Simulation summary

BaLa2RuO6 (space group R-3, no. 148); PBEsol; largest spin moment on one atom: 1.240 μB
Fe2Pd5 (space group C2/c, no. 15); EAM (force field); lowest optical phonon at the zone centre (negative if imaginary): 80.37 cm⁻¹
Hg2SiS4 (space group I-42m), (101) surface, 15.1 Å film; HSEsol; ionization energy: 6.9 eV
La3Zn2Ga (space group P4/mmm, no. 123); HSE06; density of states within about 0.4 eV of the Fermi level: 0.764 states/eV per atom
PtS (platinum monosulfide) (space group P4_2/m, no. 84), iridium atom occupying a platinum lattice site (site 1 of 3), 1 out of 16; LDA (remark: doubtful: the moment doesn't fit the electron count, so bands are partly filled on this k-mesh); net spin moment of the cell: 0.596 μB; largest spin moment on one atom: 0.316 μB
GeSi5 (space group P2), neutral Si vacancy (site 5 of 5), 48-atom cell; HSE06; calculated gap between filled and empty levels: 0.140 eV
α-vanadia, ruthenium atom occupying a vanadium lattice site, 1 out of 8; PBEsol; calculated widest gap near the Fermi level: 0.821 eV; calculated gap between filled and empty levels: 0.151 eV; vs experiment: undoped V2O5 (Pmmn): band gap 2.23 eV
alpha-sodium aluminium hydride, neutral hydrogen vacancy, 60-site supercell; HSE06; calculated widest gap near the Fermi level: 2.462 eV; calculated gap between filled and empty levels: 1.995 eV; net spin moment of the cell: 1 μB; largest spin moment on one atom: 0.055 μB